Simulation summary

Formula & Theory & Remark & Activation energy from the adsorbed reactant [eV] \\
\hline
CH$_3$C(C)CH$_2$* → CH$_3$C(C)CH* + H* on Ru(0001) & r²SCAN+rVV10//rev-vdW-DF2 & the same calculation in rev-vdW-DF2 missed its lab check & 0.34 \\
NH$_2$N* → NHN* + H* on Mo(111) & RPBE//rev-vdW-DF2 & - & 0.72 \\